a PtPd<sub>2</sub>Al(101) slab (I4/mcm) (slab thickness = 6.7 Å) was studied in PET-OMAD-S (machine-learned potential), where its E<sub>surf</sub> equals 1.6 J/m2.

Within DFT-r2SCAN, a neutral Ta-on-Sc antisite in ScTaFe4 (F-43m) (24-atom cell) is found to have a mean outward relaxation of the nearest neighbours around the defect of -0.015 Å and a displacement d<sub>max</sub> of the most displaced host atom of 0.024 Å.

LaRh (P2<sub>1</sub>/m) was studied in MACE-MPA-0 (machine-learned potential), where its Voigt–Reuss–Hill shear modulus equals 19.40 GPa, its Young's modulus (Voigt–Reuss–Hill average) equals 53.72 GPa, its Hill-averaged Poisson ratio equals 0.384, its polycrystalline P-wave velocity equals 3.517 km/s, its aggregate shear-wave velocity V<sub>S</sub> equals 1.524 km/s and its Debye temperature from elastic wave velocities equals 177.6 K.

Within PBEsol+U, a (001) film of KMnO4 (about 11 Å thick) is found to have an EA of 5.3 eV.

Within DFT-PBEsol, CaRuSn (P4/nmm) is found to have an electronic density of states near the Fermi level (within about 0.2 eV) of 0.395 states/eV per atom, a Voigt–Reuss–Hill shear modulus of 30.47 GPa, a Young's modulus (Voigt–Reuss–Hill average) of 78.13 GPa, a single-crystal elastic constant C11 of 118.8 GPa, a single-crystal elastic constant C12 of 42.30 GPa and a single-crystal elastic constant C13 of 33.80 GPa.

AgAlTe2 (Pmn21) was studied in DFT-PBEsol, where its electronic density of states near the Fermi level (within about 0.4 eV) equals 0.062 states/eV per atom.

Within DFT-PBEsol, a V<sub>9</sub>Mo(100) slab (C2/m) (slab thickness = 12.2 Å) is found to have a work function φ of 4.0 eV.

a Ta<sub>2</sub>Co<sub>2</sub>AlSb(110) slab (I-42d) (slab thickness = 10.2 Å) was studied in HSEsol+SOC (remark: doubtful: the gap is so narrow that the bands may be crossed or inverted), where its calculated band gap equals 0.1 eV.

Within DFT (LDA), the (100) surface of Ge2Te2S (Cmc21) (7.7 Å film) is found to have a work function φ of 5.2 eV.

Within r²SCAN+SOC, a neutral B self-interstitial in Pd<sub>7</sub>B<sub>3</sub> (P6<sub>3</sub>mc) (Pd-rich limit, 40-atom supercell) (remark: doubtful: it includes the strain energy of another functional's geometry) is found to have an E<sub>form</sub> of 2.2 eV.

Dy substituting for Gd in gadolinium aluminate perovskite (Pnma) (x_Dy = 25%) was studied in TASK, where its net spin magnetisation per cell equals 26 μB and its highest spin moment of any atom equals 6.752 μB.

Bi substituting for Ni in D019 Ni<sub>3</sub>In (1 of 18 replaced) was studied in MACE-MPA-0 (machine-learned potential), where its ΔE<sub>sub</sub> equals 1.4 eV.

The (110) surface of monoclinic HfO2 (P21/c) (3.6 Å film) was studied in DFT-PBEsol, where its EA equals 2.6 eV. When HfO2 (phase not stated) is measured, the electron affinity is 2.7 eV.

The (11-20) surface of PdAu2 (R-3m) (8.5 Å film) was studied in MS-PBEl, where its electronic density of states near the Fermi level (within about 0.2 eV) equals 0.527 states/eV per atom.

A freestanding sheet of AuBi<sub>2</sub>F<sub>12</sub> (P-1) (layer count 1) was studied in HSE06+D3(BJ), where its work function φ equals 10.1 eV.

Fe substituting for Cr in Cr<sub>6</sub>AlP (Pm-3) (1 of 24 replaced) was studied in DFT-HSE06, where its electronic density of states near the Fermi level (within about 0.4 eV) equals 0.484 states/eV per atom.

A neutral Si self-interstitial in ZrPt<sub>2</sub>Si<sub>2</sub> (P4/nmm) (periodic cell with 40 atoms) was studied in DFT-PBEsol, where its electronic density of states near the Fermi level (within about 0.4 eV) equals 0.448 states/eV per atom.

YTa<sub>2</sub>Ge<sub>2</sub> (I4/mmm) was studied in DFT-PBEsol (remark: doubtful: it relaxed to a cell whose proportions differ from the given one's by over 8%), where its V/N equals 19 Å³ per atom.

Within SevenNet-l3i5 (machine-learned potential), Hf5SnSb2 (I4/mcm) is found to have a lowest optical-branch frequency at the BZ center (negative for an imaginary mode) of 34.01 1/cm.

a Zr<sub>4</sub>Sn<sub>2</sub>CN(11-20) slab (P-3m1) (slab thickness = 6.6 Å) was studied in DFT (LDA), where its electronic density of states near the Fermi level (within about 0.2 eV) equals 0.659 states/eV per atom.

AlGa<sub>3</sub>Sb<sub>2</sub>As<sub>2</sub> (Amm2) was studied in DFT-r2SCAN, where its hole effective mass m<sub>h</sub>* harmonically averaged over directions equals 0.117 m_e and its Al<sub>2</sub>SbAs–Ga<sub>2</sub>SbAs mixing energy (Cmmm endmembers as reference) equals 5.301 meV/atom.

Within r²SCAN+SOC, a RbIn<sub>4</sub>I<sub>5</sub>(110) slab (I4/m) (slab thickness = 7.7 Å) is found to have an E<sub>surf</sub> of 0.1 J/m2.

The (100) surface of CaAg4Zn2 (I4/mmm) (10.4 Å film) was studied in r²SCAN+rVV10, where its E<sub>surf</sub> equals 1.2 J/m2.

Within OFR2, Sr<sub>5</sub>CaZn<sub>6</sub> (Cmmm) is found to have an electronic density of states near the Fermi level (within about 0.4 eV) of 0.739 states/eV per atom.

Within r²SCAN+SOC, a Ta<sub>3</sub>Ge<sub>2</sub>(100) slab (P4/mbm) (slab thickness = 6.8 Å) is found to have a calculated band gap of 0.0 eV.

LaYAgAl (P4mm) was studied in DFT-HSE06, where its calculated band gap equals 0.0 eV.

Si<sub>6</sub>C (R3m) was studied in r²SCAN+SOC, where its electronic density of states near the Fermi level (within about 0.4 eV) equals 0.068 states/eV per atom.

a NbTi<sub>2</sub>C<sub>3</sub>(10-10) slab (P-3m1) (slab thickness = 13.3 Å) was studied in DFT-PBEsol, where its calculated band gap equals 0.0 eV.

Within DFT-PBEsol, Mo substituting for Ta (3-fold site) in Ta<sub>3</sub>AlC<sub>2</sub> (P6<sub>3</sub>/mmc) (1 of 24 replaced) is found to have a ΔE<sub>sub</sub> of 0.8 eV.

Within DFT (LDA), a neutral missing Sb atom (7-fold site) in Ba<sub>2</sub>CaIn<sub>2</sub>Sb<sub>4</sub> (C2/m) (periodic cell with 36 atoms) is found to have an electronic density of states near the Fermi level (within about 0.4 eV) of 0.246 states/eV per atom.

a BaMgBiH(100) slab (P4/nmm) (slab thickness = 4.7 Å) was studied in EV93, where its ionization energy equals 2.7 eV.

an Al<sub>2</sub>GaPAs<sub>2</sub>(010) slab (Imm2) (slab thickness = 5.9 Å) was studied in revTPSS, where its EA equals 4.9 eV.